Simulation summary

SiO2 on the polar faces of GaN, N atom (bonded to 1 Si at 1.68 Å and 3 Ga at 2.05 to 2.07 Å; bonded to the added Si; 1.4 Å into the GaN from the interface at the Ga face (0001) of GaN) at a Ga dangling bond (backed by three N) with Si in place of the Ga (charge +2; 1.3 Å into the GaN from the interface at the Ga face (0001) of GaN) in a stack | HSE06 ΔSCF (remark: atoms' shifts narrowly missed their lab check; one small model of the interface) | N 1s chemical shift relative to the same atom in the absence of the defect 1.90 eV
the third transition state in the aqueous cleavage of the Ge-Si bond of GeH(OH)2-SiH3 (a cluster model of SiGe) by F⁻ with NH4⁺, 3 further explicit waters, etchant at 1 mol/L, its parts already together, associative path; at this point: H transfer | ωB97M-V/SMD//B3LYP-D4 | charge of the central Ge in Knizia's intrinsic atomic orbital scheme 1.51 e | intrinsic atomic orbital (IAO) charge of the departing silicon -0.06 e
SiO2(101) (α-cristobalite) with a surface hydroxyl density of 4.9 nm⁻² in the form of single silanols, etch step (*O)SiF3 + HF(g) + NH3(g) → *OH + NH3(g) + SiF4(g) (HF breaking the last Si-O back bond, with NH3 as the proton's relay; once the site has reacted with 2 HF), 1.63 nm² surface cell | HSE06-D3(BJ)//r²SCAN+rVV10 (remark: r2SCAN+rVV10 missed its lab check on barriers; a higher saddle may lie on the way; a lower path may exist) | barrier height measured from the adsorbed state 0.97 eV | energy of the TS referenced to the separated reactants -0.77 eV | reverse activation barrier relative to an intermediate 0.52 eV | overall energy barrier, desorption included (largest energy rise from any state to any later state) 1.67 eV
interstitial H near the interface of amorphous SiO2 on monolayer MoS2, 7.7 Å into the amorphous SiO2 from interface 2, bonded to 1 O at charge +1, bonded to 1 Si at charge -1 | TASK (remark: one site in one model; the same calculation in HSE06 missed its lab check) | ε(+1/-1) − E_VBM (monolayer MoS2) 1.74 eV
gaseous Mo(MeCp)(CO)2(NO), name: dicarbonyl(methylcyclopentadienyl)(nitrosyl)molybdenum | G0W0@ωB97X-D3(BJ)//ωB97X-D3(BJ) (remark: not checked against measurements) | IE of occupied level 1, numbered from the top with degenerate levels merged 7.7 eV | IE of occupied level 2, numbered from the top with degenerate levels merged 8.1 eV | IE of occupied level 3, numbered from the top with degenerate levels merged 8.4 eV | IE of occupied level 4, numbered from the top with degenerate levels merged 9.7 eV | IE of occupied level 5, numbered from the top with degenerate levels merged 13.2 eV | IE of occupied level 6, numbered from the top with degenerate levels merged 14.0 eV
gaseous Cr(CO)5(NCMe), name: (acetonitrile)pentacarbonylchromium | ωB97X-D3(BJ) | Hirshfeld charge q(Cr) 0.20 e | minimum Hirshfeld fragment charge of one carbonyl ligand -0.12 e | max. signed Hirshfeld charge on one CO ligand -0.06 e | net Hirshfeld charge on the acetonitrile (MeCN) ligand 0.17 e
rhombohedral perovskite AlLaO₃, bismuth-on-aluminum substitution, spin-polarized, total moment 0 μB at charge state +2 and 1 μB at charge state +1 | r²SCAN (remark: one charge is never the lowest (negative U)) | mass-weighted displacement ΔQ between charge states +2 and +1 1.49 amu^½ Å | maximum ionic displacement between the +2 and +1 charge states 0.10 Å
elementary step SiH3Cl* → SiH3* + Cl* on Mo3Si(110) (Si termination) with CO pre-adsorbed at 3.0 per nm², surface cell area 1.35 nm² | r²SCAN+rVV10//rev-vdW-DF2 (remark: not checked against measurements) | reaction energy for separately adsorbed reactants and products 0.01 eV
Sn-substituted diamond (Fd-3m, Sn/(Sn+C) = 0.781%, Sn content 1.4×10²¹ cm⁻³), periodic neutral impurities, r2SCAN lattice of the undoped host, spin-orbit coupling neglected | HSE06 on r²SCAN geometries (remark: not checked against measurements) | folding-corrected conduction band slope dE/dk relative to the undoped band's, at the energy one electron per dopant would fill up to 0.98 | unfolded CB spectral weight at E_F assuming 1 e⁻ per dopant 81 % | site-projected CB weight on Sn (at the filling level for 1 electron/dopant) 1.6 % | site-projected conduction-band weight (replaced atom, before doping, at the level reached with one electron per dopant) 0.8 %
a-Nb2O5, reaction Nb-O + H2S → Nb-SH + H-O of one molecule with one Nb-O bond, representative scissile bond of 2.01 Å, attacked Nb center 5-fold coordinated by O, departing O 2-fold by Nb with a bond angle of 141° | r²SCAN on r²SCAN+rVV10 geometries (remark: the same calculation in r2SCAN+rVV10 missed its lab check on reaction energies; a learned potential made the glass; the search is unsure in glasses with a metal; the attacked bond doesn't fully break) | product-state energy with the free molecule plus empty glass as the zero of energy (negative = more stable) 1.21 eV
Mg at the coincidence interface of W(001) with TiN(001), one solute atom per 0.80 nm², matched at 8:9 surface cells, rotated by 45°, TiN strained by -0.2% and -0.2% | r²SCAN (remark: not checked against measurements; an idealized interface, with no sites tried inside the TiN) | free-surface segregation energy, solute on the TiN fracture surface, referenced to a substitutional site in bulk tungsten (negative if bound) -0.16 eV
diamond (C), Sn–O complex (Sn_C–O_C), charge -1, C1 symmetry, atom: the defect's O, with 1 C and 1 Sn as neighbours | r²SCAN | largest principal self-force constant with all other atoms frozen 77.9 eV/Å² | second-largest eigenvalue of the single-atom Hessian (all other atoms frozen) 33.5 eV/Å² | on-site force constant along the softest direction (all other atoms fixed) 11.0 eV/Å²